First-principles data

crystal & symmetry & functional & result \\
\hline
TiPd$_6$Cu & P4/mmm & DFT-r2SCAN & unscreened Drude plasma frequency ħω_p 4.38 eV; minimum unscreened plasma energy over polarizations 4.17 eV; lowest plasmon frequency 8.42 eV; quasi-static Q$_{LSPR}$ (−ε$_1$/ε$_2$) at 633 nm 0.06; solar absorptivity of the opaque material 34 %; VLT (10 nm film) 11 % \\
Sr$_2$Ca$_2$Zn$_3$ & R$\bar{3}$m & DFT-r2SCAN & calculated bandgap energy 0.0 eV \\
Nb$_{12}$In$_3$Sb & Pmmm & DFT-r2SCAN & D(E$_F$) 1.45 per eV per atom \\
Cu$_2$MgAlTe$_4$ & I$\bar{4}$2m & r²SCAN+rVV10 & V$_{zz}$(Te) 15.2 ×10²¹ V/m²; Te quadrupolar asymmetry parameter η$_Q$ 0.69 \\
Rh4IrPt4 & I4/mmm & DFT-r2SCAN & reflectance (λ = 450 nm) 75 %; reflectance (λ = 550 nm) 79 %; reflectance (λ = 633 nm) 80 %; reflectance (λ = 650 nm) 80 % \\
Sr$_2$SnGeTe$_5$ & Cmc2$_1$ & r²SCAN+rVV10 & Drude plasma energy ħΩ_p 1.07 eV; RMS Fermi velocity 3.43 ×10⁵ m/s; interconnect figure of merit ρλ 158 ×10⁻¹⁶ Ω m²; min. plasma freq. 0.78 eV; highest plasma frequency ω$_p$ in any direction 1.33 eV; product of resistivity and electron mean free path along the most favourable axis 109 ×10⁻¹⁶ Ω m² \\
BaBr$_3$ & P2$_1$/m & r²SCAN+rVV10 & V$_{zz}$(Ba) 4.72 ×10²¹ V/m²; Ba quadrupolar asymmetry parameter η$_Q$ 0.03; magnitude of C$_Q$(Ba) 27.0 MHz; max. NQR freq. (Ba) 13.5 MHz \\
Lu3Co & Pnma & DFT-r2SCAN & ⟨V$_{Bader}$⟩(Lu) 21.3 Å³; ⟨V$_{Bader}$⟩(Co) 28.8 Å³ \\